Relaxed structures from a DFT study of MoCp(CO)2(NO) adsorbed on Mo(321) precovered with 10.8 NH per nm²

They can include metastable forms and reference structures, such as a clean host or a free molecule. Learned potentials proposed many of the starting structures, and made any amorphous part.

A slab (C7H23Mo100N19O3), relaxed in rev-vdW-DF2 with the first 45 atoms held:
152
Lattice="13.6343 0 0 -5.9991 12.2436 0 0 0 27.5" pbc="T T F"
Mo 0 0 6
Mo 2.363 1.36 6
Mo 4.727 2.721 6
Mo 7.09 4.081 6
Mo 9.453 5.442 6
Mo -1.818 6.802 6
Mo 0.545 8.162 6
Mo 2.909 9.523 6
Mo 5.272 10.883 6
Mo 9.271 0.291 6.841
Mo 11.635 1.652 6.841
Mo 0.364 3.012 6.841
Mo 2.727 4.373 6.841
Mo 5.09 5.733 6.841
Mo 7.453 7.093 6.841
Mo -3.818 8.454 6.841
Mo -1.454 9.814 6.841
Mo 0.909 11.175 6.841
Mo 4.908 0.583 7.683
Mo 7.272 1.943 7.683
Mo 9.635 3.304 7.683
Mo -1.636 4.664 7.683
Mo 0.727 6.025 7.683
Mo 3.09 7.385 7.683
Mo 5.454 8.745 7.683
Mo 7.817 10.106 7.683
Mo -3.454 11.466 7.683
Mo 0.545 0.875 8.525
Mo 2.909 2.235 8.525
Mo 5.272 3.595 8.525
Mo 7.635 4.956 8.525
Mo 9.998 6.316 8.525
Mo -1.272 7.677 8.525
Mo 1.091 9.037 8.525
Mo 3.454 10.397 8.525
Mo 5.817 11.758 8.525
Mo 9.817 1.166 9.366
Mo 12.18 2.526 9.366
Mo 0.909 3.887 9.366
Mo 3.272 5.247 9.366
Mo 5.636 6.608 9.366
Mo 7.999 7.968 9.366
Mo -3.272 9.328 9.366
Mo -0.909 10.689 9.366
Mo 1.454 12.049 9.366
Mo 3.076 0.103 10.204
Mo 5.415 1.449 10.226
Mo 7.815 2.799 10.189
Mo 10.172 4.16 10.191
Mo -1.107 5.52 10.195
Mo 1.253 6.885 10.199
Mo 3.616 8.258 10.209
Mo 6.008 9.627 10.185
Mo -5.287 10.976 10.211
Mo 12.362 0.388 11.036
Mo 3.468 3.113 11.039
Mo 8.222 5.83 11.032
Mo -3.079 7.17 11.044
Mo -0.733 8.542 11.029
Mo 1.603 9.917 11.043
Mo 3.98 11.283 11.03
Mo 1.093 1.745 11.054
Mo 5.842 4.479 11.052
Mo 7.961 0.69 11.917
Mo 10.363 2.036 11.927
Mo -0.931 3.423 11.933
Mo 1.446 4.791 11.909
Mo 3.784 6.126 11.903
Mo 6.166 7.489 11.873
Mo 8.54 8.835 11.927
Mo -2.744 10.218 11.865
Mo -0.409 11.592 11.906
Mo 4.25 9.203 12.657
Mo -4.678 11.857 12.703
Mo 6.084 2.37 12.778
Mo 8.483 3.729 12.798
Mo 10.825 5.091 12.841
Mo -0.451 6.452 12.838
Mo 1.918 7.829 12.81
Mo 6.511 10.523 12.767
Mo 3.591 1.036 12.965
Mo 1.574 2.737 13.537
Mo 6.349 5.322 13.49
Mo -2.59 8.01 13.537
Mo -0.248 9.372 13.531
Mo 12.91 1.204 13.617
Mo 3.952 4.013 13.581
Mo 8.607 6.689 13.621
Mo 2.105 10.802 13.623
Mo 4.471 12.229 13.551
N 7.098 3.419 14.236
N 2.975 8.922 14.232
N 4.779 2.079 14.29
N 9.423 4.811 14.319
N -1.856 6.18 14.325
N 0.531 7.541 14.304
Mo 6.56 8.228 14.326
Mo -2.342 10.73 14.351
Mo 5.915 0.11 14.512
Mo 4.222 6.885 14.549
Mo 8.91 9.574 14.483
C 7.727 11.494 14.523
Mo 8.283 1.417 14.628
Mo 10.662 2.794 14.595
Mo 1.784 5.563 14.628
Mo -0.584 4.086 14.692
N 11.469 0.985 15.04
N 0.297 2.314 15.043
N 2.601 3.755 15.045
N 5.042 5.091 15.024
O 6.942 10.442 14.993
C 3.149 0.345 15.149
N 0.629 10.49 15.057
N 3.153 11.842 15.065
H 4.786 2.232 15.305
H 6.997 3.464 15.259
H 9.361 4.701 15.343
H 0.471 7.505 15.333
H 2.969 8.846 15.259
N -2.944 9.012 15.344
H -1.882 6.091 15.351
N 8.268 7.804 15.387
Mo 1.183 0.606 15.647
N 5.342 7.908 15.83
O -1.768 12.213 15.886
H 11.486 0.668 16.013
N 6.87 1.015 15.964
N 9.303 2.377 15.995
H 2.685 3.392 16
O 11.68 3.706 16.034
H 5.151 4.79 15.999
N 0.402 5.131 16.022
N 2.851 6.506 15.972
H 0.769 10.226 16.039
H 3.347 11.561 16.033
H -2.796 8.625 16.285
H 8.436 7.506 16.356
H 5.415 7.94 16.853
H 6.723 1.113 16.974
H 9.331 2.433 17.019
H 0.338 5.154 17.047
H 2.84 6.55 16.997
H 6.584 11.503 17.207
C 7.505 12.038 17.427
H -0.75 1.954 17.52
H -4.632 10.361 17.453
C -4.842 11.425 17.535
C 0.027 1.193 17.614
C 2.106 0.211 17.79
C 1.413 1.454 17.838
H 3.177 0.071 17.896
H 1.853 2.433 18.011

A slab (C7H23Mo100N19O3), relaxed in rev-vdW-DF2 with the first 45 atoms held:
152
Lattice="13.6343 0 0 -5.9991 12.2436 0 0 0 27.5" pbc="T T F"
Mo 0 0 6
Mo 2.363 1.36 6
Mo 4.727 2.721 6
Mo 7.09 4.081 6
Mo 9.453 5.442 6
Mo -1.818 6.802 6
Mo 0.545 8.162 6
Mo 2.909 9.523 6
Mo 5.272 10.883 6
Mo 9.271 0.291 6.841
Mo 11.635 1.652 6.841
Mo 0.364 3.012 6.841
Mo 2.727 4.373 6.841
Mo 5.09 5.733 6.841
Mo 7.453 7.093 6.841
Mo -3.818 8.454 6.841
Mo -1.454 9.814 6.841
Mo 0.909 11.175 6.841
Mo 4.908 0.583 7.683
Mo 7.272 1.943 7.683
Mo 9.635 3.304 7.683
Mo -1.636 4.664 7.683
Mo 0.727 6.025 7.683
Mo 3.09 7.385 7.683
Mo 5.454 8.745 7.683
Mo 7.817 10.106 7.683
Mo -3.454 11.466 7.683
Mo 0.545 0.875 8.525
Mo 2.909 2.235 8.525
Mo 5.272 3.595 8.525
Mo 7.635 4.956 8.525
Mo 9.998 6.316 8.525
Mo -1.272 7.677 8.525
Mo 1.091 9.037 8.525
Mo 3.454 10.397 8.525
Mo 5.817 11.758 8.525
Mo 9.817 1.166 9.366
Mo 12.18 2.526 9.366
Mo 0.909 3.887 9.366
Mo 3.272 5.247 9.366
Mo 5.636 6.608 9.366
Mo 7.999 7.968 9.366
Mo -3.272 9.328 9.366
Mo -0.909 10.689 9.366
Mo 1.454 12.049 9.366
Mo 3.085 0.106 10.197
Mo 5.449 1.467 10.182
Mo 7.819 2.822 10.19
Mo 10.169 4.177 10.185
Mo -1.094 5.549 10.193
Mo 1.272 6.909 10.197
Mo 3.639 8.271 10.198
Mo 5.997 9.632 10.202
Mo -5.277 10.992 10.2
Mo 12.372 0.412 11.02
Mo 1.101 1.774 11.017
Mo 3.481 3.137 11.013
Mo 5.856 4.493 11.026
Mo 8.215 5.842 11.033
Mo -3.065 7.199 11.029
Mo -0.705 8.575 11.021
Mo 1.655 9.932 11.013
Mo 4.014 11.3 11.022
Mo 7.999 0.68 11.921
Mo -0.916 3.408 11.889
Mo 1.447 4.765 11.93
Mo 3.819 6.119 11.943
Mo 6.183 7.48 11.943
Mo 8.536 8.839 11.944
Mo -2.738 10.197 11.94
Mo -0.368 11.562 11.932
Mo 10.351 2.044 11.973
Mo 3.65 1.039 12.738
Mo 6.046 2.393 12.736
Mo 8.448 3.735 12.808
Mo 10.795 5.067 12.797
Mo -0.507 6.486 12.769
Mo 1.851 7.85 12.755
Mo 4.208 9.213 12.759
Mo 6.563 10.579 12.763
Mo -4.72 11.929 12.762
Mo 1.668 2.655 13.53
Mo 2.227 10.844 13.541
Mo 10.583 0.014 13.571
Mo 12.896 1.352 13.557
Mo 4.041 4.009 13.551
Mo 6.408 5.374 13.559
Mo 8.769 6.738 13.558
Mo -2.499 8.096 13.559
Mo -0.136 9.467 13.555
Mo 5.877 0.13 14.402
Mo 1.711 5.569 14.422
Mo 4.089 6.923 14.423
Mo 6.445 8.275 14.425
Mo 8.808 9.637 14.428
Mo -2.478 11 14.424
Mo 8.23 1.515 14.499
Mo -0.62 4.221 14.51
N 3.96 0.691 14.832
N 6.254 2.089 14.768
N 8.603 3.507 14.85
N 11.03 4.875 14.779
N -0.205 6.176 14.842
N 4.523 8.856 14.844
N 6.89 10.206 14.846
N -4.394 11.577 14.843
Mo 10.595 2.821 14.93
N 2.168 7.49 14.85
N 0.295 2.385 14.986
N 2.612 3.77 14.988
N 4.98 5.13 15.004
N 7.353 6.496 15.008
N 9.716 7.851 15.012
N -1.556 9.222 15.007
N 0.802 10.596 14.99
N 3.168 11.919 14.983
N 11.6 0.951 15.093
H 1.255 0.006 15.535
H 3.617 1.362 15.529
H 10.871 5.55 15.537
H 1.821 8.161 15.545
H 4.179 9.526 15.541
H 6.534 10.884 15.53
H 5.944 2.671 15.556
H 8.179 4.073 15.595
H -0.506 6.808 15.594
H 0.346 2.219 15.997
H 2.615 3.558 15.994
H 5.012 4.923 16.01
H 7.419 6.285 16.013
H 9.724 7.618 16.014
H -1.532 9.01 16.012
H 0.841 10.427 16.003
H 3.211 11.747 15.994
H 11.778 0.636 16.056
N 11.593 3.342 16.638
O -0.976 4.08 16.637
O 7.989 1.436 16.748
C 9.064 1.905 17.082
Mo 10.528 2.602 18.085
C 9.502 4.272 18.13
O 8.881 5.266 18.111
H 12.4 0.069 18.33
C 11.926 0.828 18.949
H -0.167 2.46 19.031
C 12.505 2.068 19.355
H 3.944 12.148 19.457
C 10.638 0.734 19.559
C 11.594 2.73 20.214
C 10.431 1.903 20.342
H 11.75 3.693 20.694
H 9.553 2.123 20.942

A slab (C7H23Mo100N19O3), relaxed in rev-vdW-DF2 with the first 45 atoms held:
152
Lattice="13.6343 0 0 -5.9991 12.2436 0 0 0 27.5" pbc="T T F"
Mo 0 0 6
Mo 2.363 1.36 6
Mo 4.727 2.721 6
Mo 7.09 4.081 6
Mo 9.453 5.442 6
Mo -1.818 6.802 6
Mo 0.545 8.162 6
Mo 2.909 9.523 6
Mo 5.272 10.883 6
Mo 9.271 0.291 6.841
Mo 11.635 1.652 6.841
Mo 0.364 3.012 6.841
Mo 2.727 4.373 6.841
Mo 5.09 5.733 6.841
Mo 7.453 7.093 6.841
Mo -3.818 8.454 6.841
Mo -1.454 9.814 6.841
Mo 0.909 11.175 6.841
Mo 4.908 0.583 7.683
Mo 7.272 1.943 7.683
Mo 9.635 3.304 7.683
Mo -1.636 4.664 7.683
Mo 0.727 6.025 7.683
Mo 3.09 7.385 7.683
Mo 5.454 8.745 7.683
Mo 7.817 10.106 7.683
Mo -3.454 11.466 7.683
Mo 0.545 0.875 8.525
Mo 2.909 2.235 8.525
Mo 5.272 3.595 8.525
Mo 7.635 4.956 8.525
Mo 9.998 6.316 8.525
Mo -1.272 7.677 8.525
Mo 1.091 9.037 8.525
Mo 3.454 10.397 8.525
Mo 5.817 11.758 8.525
Mo 9.817 1.166 9.366
Mo 12.18 2.526 9.366
Mo 0.909 3.887 9.366
Mo 3.272 5.247 9.366
Mo 5.636 6.608 9.366
Mo 7.999 7.968 9.366
Mo -3.272 9.328 9.366
Mo -0.909 10.689 9.366
Mo 1.454 12.049 9.366
Mo 3.053 0.088 10.212
Mo 5.436 1.453 10.188
Mo 7.808 2.8 10.191
Mo 10.174 4.156 10.185
Mo -1.101 5.514 10.193
Mo 1.251 6.886 10.203
Mo 3.619 8.254 10.217
Mo 6.001 9.621 10.178
Mo -5.298 10.977 10.204
Mo 12.361 0.385 11.043
Mo 3.452 3.124 11.044
Mo 8.205 5.831 11.021
Mo -3.095 7.162 10.997
Mo 3.983 11.277 11.021
Mo 1.088 1.756 11.059
Mo 5.837 4.48 11.061
Mo -0.729 8.544 11.06
Mo 1.593 9.906 11.059
Mo 7.965 0.683 11.913
Mo 10.348 2.033 11.92
Mo -0.918 3.416 11.928
Mo 1.444 4.791 11.931
Mo 3.787 6.132 11.913
Mo 6.174 7.496 11.914
Mo 8.527 8.87 11.894
Mo -2.757 10.242 11.876
Mo -0.392 11.554 11.929
Mo 4.242 9.196 12.654
Mo 3.729 1.072 12.764
Mo 6.106 2.362 12.784
Mo 8.484 3.716 12.8
Mo 10.806 5.071 12.817
Mo -0.434 6.451 12.825
Mo 1.886 7.846 12.82
Mo 6.529 10.506 12.782
Mo -4.736 11.873 12.867
Mo -2.63 7.918 13.422
Mo 6.345 5.317 13.5
Mo 4.446 12.209 13.549
Mo 12.803 1.271 13.586
Mo 1.579 2.61 13.621
Mo 3.937 4.005 13.593
Mo 8.603 6.65 13.609
Mo 2.107 10.768 13.62
Mo -0.422 9.408 13.666
N 7.097 3.419 14.246
N 2.97 8.896 14.241
C 2.433 0.702 14.31
N 4.743 2.092 14.254
N 9.403 4.824 14.317
N -1.841 6.135 14.296
N 0.508 7.558 14.298
Mo -4.439 9.417 14.334
Mo 6.638 8.334 14.391
Mo 4.264 6.914 14.536
Mo -2.453 11.15 14.494
Mo 5.927 0.036 14.582
Mo 8.27 1.408 14.633
Mo 10.628 2.807 14.628
Mo 1.802 5.536 14.643
Mo -0.62 4.124 14.653
C 7.565 11.442 14.662
N 11.406 1.004 15.039
N 5.041 5.096 15.023
O 6.666 10.515 15.025
N 0.168 2.339 15.069
N 2.603 3.725 15.076
N -2.199 9.152 15.072
N 0.69 10.444 15.079
N 3.141 11.832 15.061
H 4.664 2.049 15.28
H 7.004 3.453 15.27
H 9.365 4.692 15.341
H -1.92 6.127 15.324
H 0.486 7.46 15.324
H 2.927 8.826 15.268
N 8.391 7.814 15.393
Mo 0.945 0.622 15.655
N 5.372 7.938 15.836
H 11.487 0.652 15.998
N 6.895 0.988 15.99
N 9.264 2.388 16.015
H 2.731 3.395 16.037
O 11.621 3.775 16.014
H 5.14 4.796 16
N 0.402 5.126 16.011
N 2.861 6.516 15.951
H -2.012 8.846 16.037
H 3.342 11.547 16.026
O -1.474 11.85 15.966
H 0.813 10.204 16.071
H 8.524 7.479 16.355
H 5.275 8.163 16.832
H 6.819 0.972 17.012
H 9.258 2.451 17.04
H 0.338 5.062 17.033
H 2.844 6.578 16.976
H -4.53 10.401 17.448
H 6.609 11.409 17.523
H 3.219 0.2 17.636
C -4.786 11.452 17.561
C 7.524 11.989 17.628
C 2.136 0.286 17.697
C -0.01 1.148 17.795
C 1.38 1.484 17.828
H -0.83 1.865 17.812
H 1.78 2.49 17.94

A slab (C7H23Mo100N19O3), relaxed in rev-vdW-DF2 with the first 45 atoms held:
152
Lattice="13.6343 0 0 -5.9991 12.2436 0 0 0 27.5" pbc="T T F"
Mo 0 0 6
Mo 2.363 1.36 6
Mo 4.727 2.721 6
Mo 7.09 4.081 6
Mo 9.453 5.442 6
Mo -1.818 6.802 6
Mo 0.545 8.162 6
Mo 2.909 9.523 6
Mo 5.272 10.883 6
Mo 9.271 0.291 6.841
Mo 11.635 1.652 6.841
Mo 0.364 3.012 6.841
Mo 2.727 4.373 6.841
Mo 5.09 5.733 6.841
Mo 7.453 7.093 6.841
Mo -3.818 8.454 6.841
Mo -1.454 9.814 6.841
Mo 0.909 11.175 6.841
Mo 4.908 0.583 7.683
Mo 7.272 1.943 7.683
Mo 9.635 3.304 7.683
Mo -1.636 4.664 7.683
Mo 0.727 6.025 7.683
Mo 3.09 7.385 7.683
Mo 5.454 8.745 7.683
Mo 7.817 10.106 7.683
Mo -3.454 11.466 7.683
Mo 0.545 0.875 8.525
Mo 2.909 2.235 8.525
Mo 5.272 3.595 8.525
Mo 7.635 4.956 8.525
Mo 9.998 6.316 8.525
Mo -1.272 7.677 8.525
Mo 1.091 9.037 8.525
Mo 3.454 10.397 8.525
Mo 5.817 11.758 8.525
Mo 9.817 1.166 9.366
Mo 12.18 2.526 9.366
Mo 0.909 3.887 9.366
Mo 3.272 5.247 9.366
Mo 5.636 6.608 9.366
Mo 7.999 7.968 9.366
Mo -3.272 9.328 9.366
Mo -0.909 10.689 9.366
Mo 1.454 12.049 9.366
Mo 3.058 0.098 10.204
Mo 5.431 1.45 10.208
Mo 7.816 2.815 10.184
Mo 10.169 4.164 10.19
Mo -1.097 5.516 10.182
Mo 1.28 6.884 10.212
Mo 3.64 8.266 10.174
Mo 5.983 9.617 10.207
Mo -5.277 10.967 10.221
Mo 12.372 0.392 11.044
Mo 3.456 3.127 11.029
Mo 5.823 4.486 11.029
Mo -3.059 7.193 11.014
Mo -0.732 8.526 10.989
Mo 1.631 9.921 11.036
Mo 1.082 1.731 11.069
Mo 8.209 5.852 11.059
Mo 3.975 11.266 11.067
Mo 7.969 0.67 11.944
Mo 10.344 2.027 11.937
Mo -0.917 3.422 11.912
Mo 1.446 4.743 11.919
Mo 3.822 6.136 11.918
Mo 6.155 7.527 11.912
Mo 8.529 8.866 11.932
Mo -2.725 10.234 11.881
Mo -0.41 11.612 11.865
Mo 1.945 7.781 12.681
Mo 6.563 10.546 12.712
Mo 6.085 2.439 12.764
Mo 8.456 3.723 12.789
Mo 10.842 5.085 12.799
Mo -0.448 6.428 12.808
Mo 4.159 9.16 12.777
Mo 3.628 1.048 12.853
Mo -4.65 11.87 12.876
Mo -0.145 9.268 13.396
Mo 8.673 6.683 13.49
Mo 12.816 1.274 13.584
Mo 1.555 2.664 13.607
Mo 3.909 4.003 13.575
Mo 6.317 5.389 13.57
Mo -2.628 8.004 13.57
Mo 1.969 10.903 13.608
Mo 4.453 12.129 13.634
N 7.068 3.49 14.246
N 4.742 2.125 14.254
N 9.449 4.81 14.258
N -1.849 6.175 14.301
N 0.588 7.505 14.26
Mo -2.065 10.733 14.333
Mo -4.579 9.654 14.425
Mo 5.834 0.303 14.522
Mo 4.128 6.897 14.512
Mo 8.244 1.456 14.65
Mo 10.625 2.83 14.605
Mo 1.751 5.566 14.589
Mo 6.589 8.445 14.595
C 7.468 11.511 14.572
Mo -0.631 4.111 14.664
O 6.303 10.756 14.796
C 2.851 0.427 14.858
N 4.583 8.831 14.861
N 11.394 1.051 15.044
N 4.946 5.085 15.01
N 7.311 6.532 14.997
N 0.226 10.554 15.013
N 0.188 2.343 15.073
N 2.569 3.764 15.074
N 3.041 11.842 15.1
H 4.642 2.291 15.263
H 6.986 3.443 15.272
H 9.359 4.833 15.283
H -1.88 6.067 15.327
H 0.456 7.515 15.282
N -2.839 9.079 15.368
H 4.268 9.516 15.559
O 3.908 0.097 15.707
Mo 0.938 0.612 15.658
N 2.805 6.687 15.908
N 7.936 8.925 15.948
H 11.49 0.688 15.995
N 6.81 1.083 16.016
N 9.253 2.425 16.01
H 2.654 3.439 16.043
O 11.605 3.793 16.006
H 5.015 4.862 16.01
N 0.374 5.163 15.989
H 7.458 6.245 15.973
H 0.439 10.262 15.977
H 3.149 11.608 16.095
H -2.694 8.723 16.321
H 8.348 8.261 16.619
H 2.569 7.125 16.805
H 6.727 1.229 17.028
H 9.273 2.515 17.032
H 0.35 5.149 17.014
H 7.074 10.88 17.393
H -3.882 10.72 17.453
C -4.464 11.629 17.579
C 7.744 11.721 17.556
C -0.241 0.843 17.733
H 12.395 1.277 17.741
C 2.058 0.699 17.767
H 3.112 0.956 17.798
C 0.964 1.598 17.843
H 1.018 2.68 17.934

A slab (C7H23Mo100N19O3), relaxed in rev-vdW-DF2 with the first 45 atoms held:
152
Lattice="13.6343 0 0 -5.9991 12.2436 0 0 0 27.5" pbc="T T F"
Mo 0 0 6
Mo 2.363 1.36 6
Mo 4.727 2.721 6
Mo 7.09 4.081 6
Mo 9.453 5.442 6
Mo -1.818 6.802 6
Mo 0.545 8.162 6
Mo 2.909 9.523 6
Mo 5.272 10.883 6
Mo 9.271 0.291 6.841
Mo 11.635 1.652 6.841
Mo 0.364 3.012 6.841
Mo 2.727 4.373 6.841
Mo 5.09 5.733 6.841
Mo 7.453 7.093 6.841
Mo -3.818 8.454 6.841
Mo -1.454 9.814 6.841
Mo 0.909 11.175 6.841
Mo 4.908 0.583 7.683
Mo 7.272 1.943 7.683
Mo 9.635 3.304 7.683
Mo -1.636 4.664 7.683
Mo 0.727 6.025 7.683
Mo 3.09 7.385 7.683
Mo 5.454 8.745 7.683
Mo 7.817 10.106 7.683
Mo -3.454 11.466 7.683
Mo 0.545 0.875 8.525
Mo 2.909 2.235 8.525
Mo 5.272 3.595 8.525
Mo 7.635 4.956 8.525
Mo 9.998 6.316 8.525
Mo -1.272 7.677 8.525
Mo 1.091 9.037 8.525
Mo 3.454 10.397 8.525
Mo 5.817 11.758 8.525
Mo 9.817 1.166 9.366
Mo 12.18 2.526 9.366
Mo 0.909 3.887 9.366
Mo 3.272 5.247 9.366
Mo 5.636 6.608 9.366
Mo 7.999 7.968 9.366
Mo -3.272 9.328 9.366
Mo -0.909 10.689 9.366
Mo 1.454 12.049 9.366
Mo 3.091 0.107 10.199
Mo 5.454 1.467 10.198
Mo 7.817 2.828 10.198
Mo 10.181 4.188 10.198
Mo -1.09 5.549 10.198
Mo 1.274 6.91 10.197
Mo 3.637 8.27 10.198
Mo 6 9.63 10.198
Mo -5.271 10.99 10.198
Mo 12.385 0.413 11.022
Mo 1.114 1.773 11.02
Mo 3.478 3.134 11.021
Mo 5.841 4.494 11.02
Mo 8.204 5.854 11.021
Mo -3.068 7.215 11.021
Mo -0.705 8.575 11.021
Mo 1.659 9.936 11.021
Mo 4.022 11.296 11.021
Mo 7.999 0.676 11.942
Mo 10.362 2.037 11.942
Mo -0.908 3.399 11.94
Mo 1.456 4.758 11.936
Mo 3.819 6.12 11.94
Mo 6.182 7.479 11.941
Mo 8.545 8.839 11.941
Mo -2.727 10.199 11.943
Mo -0.363 11.559 11.942
Mo 3.667 1.037 12.765
Mo 6.03 2.399 12.766
Mo 8.393 3.758 12.765
Mo 10.755 5.117 12.764
Mo -0.515 6.479 12.762
Mo 1.847 7.841 12.762
Mo 4.213 9.201 12.763
Mo 6.575 10.561 12.764
Mo -4.695 11.923 12.767
Mo 12.952 1.295 13.552
Mo 1.68 2.656 13.555
Mo 4.046 4.015 13.557
Mo 6.406 5.378 13.553
Mo 8.771 6.737 13.559
Mo -2.5 8.097 13.559
Mo -0.137 9.458 13.558
Mo 2.227 10.818 13.559
Mo 4.59 12.18 13.56
Mo 5.894 0.116 14.435
Mo 8.257 1.476 14.435
Mo 10.618 2.837 14.439
Mo -0.654 4.196 14.434
Mo 1.713 5.56 14.422
Mo 4.076 6.919 14.435
Mo 6.44 8.28 14.435
Mo 8.804 9.64 14.434
Mo -2.467 10.999 14.435
N 3.971 0.689 14.855
N 6.333 2.049 14.853
N 8.695 3.409 14.856
N 11.06 4.77 14.858
N -0.208 6.127 14.858
N 2.155 7.491 14.857
N 4.518 8.851 14.856
N 6.883 10.213 14.855
N -4.389 11.574 14.853
N 11.535 1.047 15.01
N 0.253 2.415 15.002
N 2.621 3.769 15.003
N 4.986 5.136 15.006
N 7.349 6.487 15.009
N 9.715 7.847 15.011
N -1.556 9.206 15.011
N 0.807 10.566 15.011
N 3.17 11.928 15.012
H -0.552 6.808 15.545
H 1.803 8.164 15.548
H 3.626 1.35 15.561
H 5.996 2.692 15.577
H 8.343 4.07 15.558
H 10.711 5.442 15.551
H 4.173 9.523 15.55
H 6.546 10.884 15.554
H -4.71 12.226 15.577
H 11.577 0.847 16.017
H 0.29 2.149 15.993
H 2.636 3.57 16.014
H 5.044 4.895 16.001
H 7.365 6.274 16.014
H 9.737 7.646 16.018
H -1.532 9.005 16.019
H 0.829 10.365 16.018
H 3.194 11.727 16.019
H 2.547 6.191 17.349
H 0.143 4.982 17.389
O 1.194 1.138 17.783
O 5.229 3.394 17.797
C 2.033 5.827 18.239
N 1.696 2.096 18.287
C 4.158 3.442 18.262
C 0.755 5.201 18.264
Mo 2.361 3.626 19.044
C 0.426 4.912 19.623
C 2.496 5.933 19.59
H 3.432 6.382 19.913
H -0.485 4.434 19.974
C 1.505 5.36 20.436
C 3.066 2.66 20.625
H 1.558 5.283 21.519
O 3.463 2.124 21.575
